Simulation summary

* rhombohedral La2CoSi [R3m, no. 160]: r2SCAN E_form -0.4 eV per atom
* cubic Mn5Al3 [Im-3m, no. 229]: LDA (remark: doubtful: it includes the strain energy of another functional's geometry) E_form 0.1 eV per atom
* MgSc4Zr [P4/mmm]: PBEsol E_form 0.0 eV per atom
* B2 RhAl [Pm-3m]: LDA near-Fermi-level density of states (DOS, window half-width ≈ 0.4 eV) 0.324 states/eV per atom